Crystal, System, Theory, Remark, ΔE_TS relative to a lone neutral passivated DB and H2 gas [eV], Relative energy of the final state (zero = neutral passivated site alone + H2 gas) [eV]
a Si dangling bond (backed by two Si and one O) near the interface of HfO2/SiO2 on Si(001), "0.5 Å into the Si from interface 4, the lower (001) face of Si against SiO2, total charge 0, reaction: Si-H + H′2 → Si-H′ + HH′", RPBE, one path at one site in one model; the same calculation in HSE06 missed its lab check, 2.36, 0.09
two-Si-backed N dangling-bond trap near the Si4O5N2-on-Si(001) interface, "4.6 Å into the amorphous Si4O5N2 from interface 2, total charge 0, reaction: N-H + H′2 → N-H′ + HH′", RPBE, one path at one site in one model; not checked against measurements, 3.31, 0.37